Computed values

* Cl6 Hg1 Pt1 in C2/m, uniaxial strain ε = +1.5% along [001]: rVV10 (remark: without LO-TO splitting) highest-frequency Γ mode without LO–TO splitting 308 cm⁻¹
* Cd1 Hg1 Mg2 S2 Se2 in Pmm2, +1.5% equibiaxial strain in (010): r2SCAN (remark: without LO-TO splitting) highest-frequency Γ mode without LO–TO splitting 320 cm⁻¹
* ordered Cd₀.₇₅Zn₀.₂₅Te in Pmm2: r2SCAN (remark: without LO-TO splitting) highest-frequency Γ mode without LO–TO splitting 169 cm⁻¹
* Hf1 Mg1 Pt1 Zn1 in F-43m: WC (remark: without LO-TO splitting) highest-frequency Γ mode without LO–TO splitting 298 cm⁻¹